low-density amorphous InGaZnO4 (5.24 g/cm³), O atom (neighbours Zn at 1.95 Å (which has 4 O), Ga at 1.96 Å (4 O), In at 2.11 Å (5 O), In at 2.26 Å (6 O); 2.46 Å from the defect) at interstitial H (charge -1; as H on metal; nearest metals Ga at 1.6 Å, Ga at 1.8 Å, Ga at 2.6 Å, Zn at 2.7 Å and Zn at 3.4 Å) by r2SCAN (remark: not checked against measurements; a learned potential made the glass; usually not the lowest form at this charge; without the cell's charged background, about 0.2 eV higher per unit of positive charge; with the core hole its sign may differ) → initial-state chemical shift of the O 1s binding energy from its mean in the defect-free film -0.33 eV, change in the atom's initial-state O 1s binding energy on introducing the defect -0.43 eV
non-crystalline In–Ga–Zn oxide with [In]:[Ga]:[Zn] = 3:2:1, O atom (bonded to 1 In and 2 Ga; 3.78 Å from the defect) at interstitial H (charge +1; as a hydroxyl; nearest metals In at 2.6 Å, Ga at 2.6 Å, In at 2.8 Å, In at 3.1 Å and In at 3.1 Å) by r2SCAN (remark: not checked against measurements; a learned potential made the glass; includes a lasting rearrangement of the glass; without the cell's charged background, about 0.2 eV higher per unit of positive charge; with the core hole its sign may differ) → initial-state chemical shift of the O 1s binding energy from its mean in the defect-free film -0.29 eV, change in the atom's initial-state O 1s binding energy on introducing the defect -0.17 eV
amorphous In-Ga-Zn oxide (In:Ga:Zn = 4:2:3), O atom (bonded to 2 In and 1 Zn; 2.76 Å from the defect) at an O vacancy holding two H (charge +2; as one H on metal and a hydroxyl; the missing O was bonded to 4 In; nearest metals In at 2.1 Å, In at 2.3 Å, In at 2.6 Å, In at 2.6 Å and In at 3.3 Å) by r2SCAN (remark: not checked against measurements; a learned potential made the glass; without the cell's charged background, about 0.2 eV higher per unit of positive charge; with the core hole its sign may differ) → initial-state chemical shift of the O 1s binding energy from its mean in the defect-free film 0.00 eV, change in the atom's initial-state O 1s binding energy on introducing the defect 0.64 eV
amorphous In2O3, O atom (neighbours In at 2.10 Å (which has 4 O), In at 2.12 Å (5 O), In at 2.21 Å (5 O); 2.67 Å from the defect) at an O vacancy holding one H (charge +1; as H on metal; the missing O was bonded to 3 In; nearest metals In at 2.2 Å, In at 2.2 Å, In at 2.3 Å, In at 3.8 Å and In at 3.8 Å) by r2SCAN (remark: not checked against measurements; a learned potential made the glass; without the cell's charged background, about 0.2 eV higher per unit of positive charge; with the core hole its sign may differ) → initial-state chemical shift of the O 1s binding energy from its mean in the defect-free film 0.17 eV, change in the atom's initial-state O 1s binding energy on introducing the defect 0.38 eV
amorphous In-Ga-Zn oxide (In:Ga:Zn = 3:1:2), O atom (bonded to 3 In; 2.78 Å from the defect) at an O vacancy (charge 0; the missing O was bonded to 2 In and 1 Ga; nearest metals In at 1.7 Å, In at 1.9 Å, Ga at 2.3 Å, In at 3.3 Å and In at 3.7 Å) by r2SCAN (remark: not checked against measurements; a learned potential made the glass; it may ionize in a larger cell; with the core hole its sign may differ) → initial-state chemical shift of the O 1s binding energy from its mean in the defect-free film -0.59 eV, change in the atom's initial-state O 1s binding energy on introducing the defect -0.15 eV
a-GaZnO (Ga:Zn = 5:1), O atom (bonded to 2 Ga and 1 Zn; 2.50 Å from the defect) at an O vacancy holding one H (charge -1; as H on metal; the missing O was bonded to 2 Ga and 1 Zn; nearest metals Ga at 1.2 Å, Ga at 1.8 Å, Zn at 2.5 Å, Ga at 3.3 Å and Ga at 3.3 Å) by r2SCAN (remark: not checked against measurements; a learned potential made the glass; metals trap two of the electrons, and in HSE06 such forms are almost never as stable as charge +1; without the cell's charged background, about 0.2 eV higher per unit of positive charge; with the core hole its sign may differ) → initial-state chemical shift of the O 1s binding energy from its mean in the defect-free film -0.47 eV, change in the atom's initial-state O 1s binding energy on introducing the defect -0.49 eV
non-crystalline In–Ga–Zn oxide with [In]:[Ga]:[Zn] = 4:1:1, O atom (bonded to 3 In; 2.63 Å from the defect) at an O vacancy (charge 0; the missing O was bonded to 3 In and 1 Ga; nearest metals Ga at 1.5 Å, In at 1.8 Å, In at 2.3 Å, In at 2.8 Å and In at 3.8 Å) by r2SCAN (remark: not checked against measurements; a learned potential made the glass; with the core hole its sign may differ) → initial-state chemical shift of the O 1s binding energy from its mean in the defect-free film -0.75 eV, change in the atom's initial-state O 1s binding energy on introducing the defect 0.14 eV
non-crystalline In–Ga–Zn oxide with [In]:[Ga]:[Zn] = 2:2:1, O atom (bonded to 2 In and 1 Ga; 3.18 Å from the defect) at interstitial H (charge +1; as a hydroxyl; nearest metals Zn at 2.4 Å, Zn at 2.4 Å, In at 2.7 Å, In at 3.4 Å and Ga at 3.5 Å) by r2SCAN (remark: not checked against measurements; a learned potential made the glass; without the cell's charged background, about 0.2 eV higher per unit of positive charge; with the core hole its sign may differ) → initial-state chemical shift of the O 1s binding energy from its mean in the defect-free film -0.46 eV, change in the atom's initial-state O 1s binding energy on introducing the defect 0.03 eV
amorphous In-Ga-Zn oxide (In:Ga:Zn = 3:1:1), O atom (bonded to 3 In and 1 Ga; 3.30 Å from the defect) at an O vacancy (charge 0; the missing O was bonded to 2 In and 1 Ga; nearest metals Ga at 1.6 Å, In at 1.9 Å, In at 2.6 Å, In at 3.5 Å and In at 3.7 Å) by r2SCAN (remark: not checked against measurements; a learned potential made the glass; it may ionize in a larger cell; with the core hole its sign may differ) → initial-state chemical shift of the O 1s binding energy from its mean in the defect-free film 0.37 eV, change in the atom's initial-state O 1s binding energy on introducing the defect -0.19 eV
amorphous In-Ga-Zn oxide (In:Ga:Zn = 5:1:3), O atom (bonded to 2 In and 1 Ga; 1.73 Å from the defect) at an O vacancy holding two H (charge +2; as one H on metal and a hydroxyl; the missing O was bonded to 2 In and 1 Zn; nearest metals In at 2.0 Å, In at 2.1 Å, Zn at 2.3 Å, In at 3.2 Å and Zn at 3.3 Å) by r2SCAN (remark: not checked against measurements; a learned potential made the glass; without the cell's charged background, about 0.2 eV higher per unit of positive charge; with the core hole its sign may differ) → initial-state chemical shift of the O 1s binding energy from its mean in the defect-free film 0.29 eV, change in the atom's initial-state O 1s binding energy on introducing the defect 0.45 eV
amorphous In-Ga oxide (In:Ga = 1:1), O atom (bonded to 3 Ga; 3.94 Å from the defect) at interstitial H (charge -1; as H on metal; nearest metals In at 1.8 Å, Ga at 2.1 Å, In at 2.3 Å, Ga at 3.3 Å and In at 3.4 Å) by r2SCAN (remark: not checked against measurements; a learned potential made the glass; usually not the lowest form at this charge; without the cell's charged background, about 0.2 eV higher per unit of positive charge; with the core hole its sign may differ) → initial-state chemical shift of the O 1s binding energy from its mean in the defect-free film 0.53 eV, change in the atom's initial-state O 1s binding energy on introducing the defect -0.33 eV
a-InZnO (In:Zn = 1:3), O atom (bonded to 2 In and 2 Zn; to 3 In and 2 Zn without the defect; 2.84 Å from the defect) at an O vacancy holding one H (charge -1; as H on metal; the missing O was bonded to 1 In and 3 Zn; nearest metals Zn at 2.0 Å, Zn at 2.1 Å, Zn at 2.4 Å, In at 2.5 Å and Zn at 3.1 Å) by r2SCAN (remark: not checked against measurements; a learned potential made the glass; it may ionize in a larger cell; metals trap two of the electrons, and in HSE06 such forms are almost never as stable as charge +1; includes a lasting rearrangement of the glass; without the cell's charged background, about 0.2 eV higher per unit of positive charge; with the core hole its sign may differ) → initial-state chemical shift of the O 1s binding energy from its mean in the defect-free film 0.47 eV, change in the atom's initial-state O 1s binding energy on introducing the defect 0.32 eV
amorphous In-Ga-Zn oxide (In:Ga:Zn = 1:3:2), O atom (bonded to 2 Ga and 1 Zn; 2.63 Å from the defect) at an O vacancy holding one H (charge +1; as H on metal; the missing O was bonded to 2 Ga and 1 Zn; nearest metals Ga at 1.7 Å, Zn at 1.9 Å, Ga at 2.1 Å, Ga at 2.9 Å and In at 3.5 Å) by r2SCAN (remark: not checked against measurements; a learned potential made the glass; without the cell's charged background, about 0.2 eV higher per unit of positive charge; with the core hole its sign may differ) → initial-state chemical shift of the O 1s binding energy from its mean in the defect-free film -0.06 eV, change in the atom's initial-state O 1s binding energy on introducing the defect -0.19 eV
amorphous In-Ga oxide (In:Ga = 3:1), O atom (bonded to 3 In and 1 Ga; to 2 In and 1 Ga without the defect; 3.02 Å from the defect) at an O vacancy holding one H (charge -1; as H on metal; the missing O was bonded to 3 In and 1 Ga; nearest metals In at 2.1 Å, Ga at 2.2 Å, In at 2.5 Å, In at 2.7 Å and In at 3.7 Å) by r2SCAN (remark: not checked against measurements; a learned potential made the glass; it may ionize in a larger cell; metals trap two of the electrons, and in HSE06 such forms are almost never as stable as charge +1; without the cell's charged background, about 0.2 eV higher per unit of positive charge; with the core hole its sign may differ) → initial-state chemical shift of the O 1s binding energy from its mean in the defect-free film 0.04 eV, change in the atom's initial-state O 1s binding energy on introducing the defect -0.11 eV
non-crystalline In–Ga–Zn oxide with [In]:[Ga]:[Zn] = 1:1:2, O atom (bonded to 1 In and 3 Zn; 3.24 Å from the defect) at an O vacancy (charge +2; the missing O was bonded to 1 Ga and 2 Zn; nearest metals Zn at 2.4 Å, Zn at 2.5 Å, Ga at 3.0 Å, Zn at 3.6 Å and Zn at 3.6 Å) by r2SCAN (remark: not checked against measurements; a learned potential made the glass; without the cell's charged background, about 0.2 eV higher per unit of positive charge; with the core hole its sign may differ) → initial-state chemical shift of the O 1s binding energy from its mean in the defect-free film 0.25 eV, change in the atom's initial-state O 1s binding energy on introducing the defect 0.37 eV
amorphous In-Zn oxide (In:Zn = 5:1), O atom (bonded to 3 In and 1 Zn; 3.37 Å from the defect) at an O vacancy (charge +2; the missing O was bonded to 4 In; nearest metals In at 2.1 Å, In at 2.2 Å, In at 2.4 Å, In at 2.8 Å and In at 3.6 Å) by r2SCAN (remark: not checked against measurements; a learned potential made the glass; without the cell's charged background, about 0.2 eV higher per unit of positive charge; with the core hole its sign may differ) → initial-state chemical shift of the O 1s binding energy from its mean in the defect-free film 0.00 eV, change in the atom's initial-state O 1s binding energy on introducing the defect -0.18 eV